Calculated properties

Co on Co(0001) by thermal ALD, CoCp2 pulse then H₂O pulse, doses: 10 Pa for 2 s then 100 Pa for 10 s, with 5 s purges by a mean-field microkinetic model on r²SCAN+rVV10//rev-vdW-DF2 (worse than guessing on published processes) (remark: this model missed its lab check; the model has no sink for the precursor's carbon, so any that stays limits growth; no growth of Co, with solid C favoured; that may be false, as this functional puts deposition too far uphill) => net areal density of Co atoms added per cycle at 100 °C 0.00 atoms/nm², net areal density of Co atoms added per cycle at 200 °C 0.00 atoms/nm²
thermal ALD growth of CoSi₂ on Co,Si-terminated CoSi₂ (110) with Co(N,N'-diisopropylacetamidinate)2 as the first reactant and SiH₃CH₃ as the second, doses: 10 Pa for 2 s then 100 Pa for 10 s, with 5 s purges, iPr-amd: N,N'-diisopropylacetamidinate by a mean-field microkinetic model on rev-vdW-DF2 (worse than guessing on published processes) (remark: this model missed its lab check; the precursor already loosens a ligand as it lands; the model has no sink for the precursor's carbon, so any that stays limits growth; no growth of CoSi2, with solid C favoured; that may be false, as this functional puts deposition too far uphill) => net areal density of Co atoms added per cycle at 100 °C 0.00 atoms/nm², net areal density of Si atoms added per cycle at 100 °C 0.00 atoms/nm², net areal density of Co atoms added per cycle at 200 °C 0.00 atoms/nm², net areal density of Si atoms added per cycle at 200 °C 0.00 atoms/nm²